First-principles data

Calculations on a C_O-H_i pair in ferroelectric orthorhombic HfO2 (charge 0, spin 1/2, on the O site with 3 Hf at a mean 2.10 Å, about C1 symmetry, nucleus: O with 4 Hf at 2.14 to 2.28 Å and 1 H at 2.34 Å, 2.73 Å from the atom with the most spin) with HSE (remark: this charge is never the stable one; the electron may be partly the host's own) yield a principal ¹⁷O hyperfine value (smallest in size) of -4.85 MHz, a principal ¹⁷O hyperfine value (middle in size) of -4.96 MHz, a principal ¹⁷O hyperfine value (largest in size) of -15.0 MHz and a core-polarization part of the isotropic ¹⁷O hyperfine coupling of 2.43 MHz.
With HSE, we obtain for Ga on Al's site next to Y on Al's site in α-Al2O3 (R-3c) (charge +1, spin 1/2, about C1 symmetry, nucleus: O with 2 Al at 1.86 to 1.94 Å, 1 Ga at 1.94 Å and 1 Y at 2.13 Å, 2.32 Å from the atom with the most spin) a principal ¹⁷O hyperfine value (smallest in size) of -6.89 MHz, a principal ¹⁷O hyperfine value (middle in size) of -7.27 MHz, a principal ¹⁷O hyperfine value (largest in size) of -75.3 MHz and a core-polarization part of the isotropic ¹⁷O hyperfine coupling of 18.6 MHz.
With HSE, we obtain for a Ga_Zr-N_O pair in monoclinic ZrO2 (charge +1, spin 1/2, on the O site with 3 Zr at a mean 2.09 Å, about C1 symmetry, nucleus: O with 1 N at 1.38 Å and 3 Zr at 2.18 to 2.38 Å, 1.38 Å from the atom with the most spin) (remark: this charge is never the stable one) a principal ¹⁷O hyperfine value (smallest in size) of 10.4 MHz, a principal ¹⁷O hyperfine value (middle in size) of 14.6 MHz, a principal ¹⁷O hyperfine value (largest in size) of -69.1 MHz and a core-polarization part of the isotropic ¹⁷O hyperfine coupling of 20.6 MHz.
Calculations on the W_Hf defect in ordered Hf0.5Zr0.5O2 (Pc) (polar orthorhombic phase, Hf and Zr in alternate (001) planes, charge -1, spin 3/2, about C1 symmetry, nucleus: O with 2 Zr at 2.01 to 2.14 Å and 1 W at 2.06 Å, 2.06 Å from the atom with the most spin) with HSE yield a principal ¹⁷O hyperfine value (smallest in size) of 2.51 MHz, a principal ¹⁷O hyperfine value (middle in size) of -3.28 MHz, a principal ¹⁷O hyperfine value (largest in size) of -3.87 MHz and a core-polarization part of the isotropic ¹⁷O hyperfine coupling of 1.19 MHz.